compound & space group & functional & electronic DOS in a window of about ±0.2 eV centered on the Fermi energy [states/eV per atom] & Hill shear modulus [GPa] & polycrystalline Young's modulus (Hill) [GPa] & C11 [GPa] & C12 [GPa] & C13 [GPa] \\
\hline
Mg$_{2}$La$_{2}$Sb$_{2}$N & I4/mmm, no. 139 & GGA-PBEsol & 0.355 & 39.64 & 98.95 & 113.7 & 60.20 & 24.70 \\